DFT results

At the DFT-PBE level, AlC₂KO₆ in R3̄ shows a formation energy of -1.93 eV atom⁻¹. At the DFT-PBE level, O₄SmTa in I4₁/amd shows a formation energy of -3.14 eV atom⁻¹. At the DFT (r2SCAN) level, Fe₂LiRb₂S₄ in C2/m shows a formation energy of -1.13 eV atom⁻¹. At the r²SCAN+rVV10 level, Hf₂MnTe₂ in I4/mmm shows a formation energy of -0.56 eV atom⁻¹. At the DFT (r2SCAN) level, AuP in Imma shows a formation energy of -0.16 eV atom⁻¹. At the DFT (r2SCAN) level, La2Co7O2S8 in P-4m2 shows a formation energy of -1.24 eV atom⁻¹. At the r²SCAN+U level, F₈LuU in P4̄ shows a formation energy of -3.96 eV atom⁻¹. At the DFT (r2SCAN) level, Ca2SiB2O7 in P-421m shows a formation energy of -3.08 eV atom⁻¹. According to DFT (r2SCAN), BCsSe₃Sn in P1̄ has a formation energy of -0.64 eV atom⁻¹. At the DFT-PBE level, Ba₆Nb₂O₁₁ in P1 shows a formation energy of -2.77 eV atom⁻¹. According to r²SCAN+rVV10, Tl3ScBr6 in R-3 has a formation energy of -1.33 eV atom⁻¹. According to DFT (r2SCAN), AgC₂N₂Rb₂ in P1̄ has a formation energy of -0.09 eV atom⁻¹. At the DFT-PBE level, AlNaSn₅ in P1 shows a formation energy of -0.05 eV atom⁻¹. According to DFT (r2SCAN), CdCs₂F₆Yb in Fm3̄m has a formation energy of -3.18 eV atom⁻¹. At the r²SCAN+U level, LiNaO₄V₂ in Amm2 shows a formation energy of -2.38 eV atom⁻¹. According to DFT-PBE, PuZr2Si2Sb2 in I4/mmm has a formation energy of -0.64 eV atom⁻¹.